First-principles data

## low-cristobalite SiO₂(101) carrying 4.9 single silanol (≡Si–OH) sites per nm², etch step (*O)3Sn(OH) + HF(g) + H2O(g) → (*O)3SnF + H2O(g) + H2O(g) (HF replacing OH, with H2O as the proton's relay; Sn in place of the reacting Si atom), 1.63 nm² cell
RPBE//r²SCAN+rVV10 results
remark: r2SCAN+rVV10 missed its lab check on barriers; a barrierless path may exist; a higher saddle may lie on the way; a lower adsorbed state, with the proton already passed, may exist; the saddle covers only a later part of the step
activation barrier (from the adsorbed state): 0.20 eV
overall barrier (largest rise from any state to a later one, desorption included): 0.62 eV

## three-reactant thermal ALD of iridium on the Ir(111) facet, with an IrCl(CO)₃ dose, then a NH₃ dose, then a H₂ dose, doses: 10 Pa for 2 s then 100 Pa for 10 s then 100 Pa for 10 s, with 5 s purges
a mean-field microkinetic model on RPBE//rev-vdW-DF2 (worse than guessing on published processes) results
remark: this model missed its lab check; the model has no sink for the precursor's carbon, so any that stays limits growth
lowest temperature of the ALD window (scanned from 50 to 400 °C): 200 °C

## CH₃CH₂CH₃_ads on rhodium (211)
optB88-vdW//rev-vdW-DF2 results
remark: the same calculation in rev-vdW-DF2 missed its lab check
adsorption energy (negative if bound): -0.55 eV
formation energy (against CH4(g) and H2(g)): 0.78 eV

## amorphous mixed oxide of indium, gallium and zinc in the atomic proportions 1:1:2, Zn atom (neighbours O at 1.88, 1.91 and 1.94 Å; H at 1.73 Å; nearest metal Ga at 2.85 Å; 1.73 Å from the defect) at interstitial H (charge 0; as H on metal; nearest metals Zn at 1.7 Å, Zn at 2.0 Å, Ga at 2.6 Å, Ga at 3.3 Å and In at 3.3 Å)
DFT (r2SCAN) results
remark: a learned potential made the glass; the structure isn't a minimum in HSE06; this form is never the stable one in HSE06
net s spin on the atom (in its PAW sphere): -0.010 electrons
net p spin on the atom (in its PAW sphere): 0.014 electrons
net d spin on the atom (in its PAW sphere): 0.053 electrons